crystal & symmetry & system & theory & principal component of A(¹⁷O) with the smallest absolute value [MHz] & ¹⁷O principal hyperfine coupling constant (middle by magnitude) [MHz] & oxygen-17 hyperfine interaction tensor eigenvalue farthest from zero [MHz] & core-polarization contribution to the ¹⁷O isotropic hyperfine coupling constant [MHz] \\
\hline
low quartz (silica) & - & pair made of a vacancy on the O sublattice and a B atom occupying a Si lattice site (V$_{O}$–B$_{Si}$), charge 0, spin 1/2, about C1 symmetry, nucleus: O with 1 B at 1.36 Å and 1 Si at 1.61 Å, 3.95 Å from the atom with the most spin & HSE & -2.56 & -2.58 & -5.76 & 0.63 \\
monoclinic hafnium oxide & - & Ru atom occupying a Hf lattice site (Ru$_{Hf}$), charge 0, spin 1, about C1 symmetry, nucleus: O with 3 Hf at 2.08 to 2.14 Å, 2.68 Å from the atom with the most spin & HSE & -6.30 & -6.43 & -17.8 & 2.82 \\
corundum (alumina) & - & pair made of H at an interstitial site and a Ge atom occupying an Al lattice site (H$_{i}$–Ge$_{Al}$), charge -1, spin 1/2, about C3 symmetry, nucleus: O with 4 Al at 1.88 to 1.99 Å and 1 H at 2.05 Å, 3.1 Å from the atom with the most spin, mean of 3 alike & HSE & -5.00 & -5.10 & -9.75 & 1.10 \\
IGZO (InGaZnO$_4$) & P2/m & pair made of F at an interstitial site and a Sn atom occupying a Ga lattice site (F$_{i}$–Sn$_{Ga}$), Ga and Zn ordered in rows, charge +1, spin 1/2, about Cs symmetry, nucleus: O with 2 Ga at 1.81 to 2.01 Å, with the most spin & HSE & 52.2 & 52.4 & -211 & 76.3 \\
monoclinic ZrO2 & P21/c & Fe on Zr's site, charge +2, spin 3, about C1 symmetry, nucleus: O with 3 Zr at 2.15 to 2.24 Å, 2.94 Å from the atom with the most spin & HSE & 11.9 & 12.2 & -48.9 & 17.2 \\